DFT results

1. Ba₂SrUO₆ in R3̄, #148: DFT-r2SCAN net magnetization 0.00 μB per atom
2. NaNiF₆ in R3̄, #148: r²SCAN+U net magnetization 0.12 μB per atom
3. cubic perovskite sodium magnesium fluoride: r²SCAN0 net magnetization 0.00 μB per atom
4. LiFeNbO4 in Cm: r²SCAN+U net magnetization 0.00 μB per atom
5. RbAgPa₂Se₆ in P3̄1m, #162: r²SCAN+rVV10 net magnetization 0.00 μB per atom
6. WCl₄ (tungsten tetrachloride) in P2₁/c, #14: r²SCAN+U+rVV10 (remark: the magnetic order is undecided) net magnetization 0.00 μB per atom
7. Rb₂Li₂SnO₄ in P1̄, #2: DFT-r2SCAN net magnetization 0.00 μB per atom
8. P₄O₆S₂ in C2/c, #15: r²SCAN+D4 net magnetization 0.00 μB per atom
9. Co₈H₃ in Pbam, #55: DFT-r2SCAN net magnetization 1.23 μB per atom
10. AlVSi₂O₈ in C2, #5: r²SCAN+U net magnetization 0.00 μB per atom
11. GdPtSi in P6₃/mmc, #194: DFT-PBE net magnetization 0.00 μB per atom
12. Li2GaMoO4 in Cc: r²SCAN+U net magnetization 0.00 μB per atom
13. Ba₂PCl in Pnma, #62: r²SCAN+rVV10 net magnetization 0.00 μB per atom
14. Cs₂CrI₆ in Fm3̄m, #225: DFT-PBE net magnetization 0.00 μB per atom
15. Rb₃Co₂O₅ in Cm, #8: r²SCAN+U (remark: the magnetic order is undecided) net magnetization 0.10 μB per atom
16. Tm₃NiGe₄ in P6̄2c, #190: DFT-PBE (remark: 4f moments left out) net magnetization 0.00 μB per atom
17. Li₂Ni₃S₄ in Fmmm, #69: DFT-PBE net magnetization 0.00 μB per atom
18. CoAlBO₄ in I4̄, #82: r²SCAN+U net magnetization 0.00 μB per atom
19. Ba2CrOsO6 in P-6m2: r²SCAN+U net magnetization 0.00 μB per atom
20. Li₄Mg₃Hg₂ in C2/m, #12: DFT-r2SCAN net magnetization 0.00 μB per atom
21. Li₂BaGa₂ in I4/mmm, #139: r²SCAN+rVV10 net magnetization 0.00 μB per atom
22. CsSbP₂S₆ in P2₁, #4: r²SCAN+rVV10 net magnetization 0.00 μB per atom
23. NaCu₂InI₆ in Cm, #8: r²SCAN+rVV10 net magnetization 0.00 μB per atom
24. BeMnCl₄ in Pc, #7: r²SCAN+U net magnetization 0.00 μB per atom
25. Li₃TlSnSe₄ in P2, #3: DFT-r2SCAN net magnetization 0.00 μB per atom
26. Rb2CuF4 in P21/c: r²SCAN+rVV10 net magnetization 0.14 μB per atom
27. Na₂MoCl₄ in P4/mcc, #124: r²SCAN+U+rVV10 net magnetization 0.00 μB per atom
28. K₃La₃Sb₄ in I4̄3d, #220: r²SCAN+rVV10 net magnetization 0.00 μB per atom
29. CsTiBr₃ in P6₃/mmc, #194: r²SCAN+rVV10 net magnetization 0.00 μB per atom
30. BaPtBi in P6̄m2, #187: DFT-r2SCAN net magnetization 0.00 μB per atom
31. CaMn₂N₂ in P3̄m1, #164: DFT-r2SCAN net magnetization 0.00 μB per atom
32. ZrFe₃CoP₂ in R3m, #160: DFT-r2SCAN net magnetization 0.00 μB per atom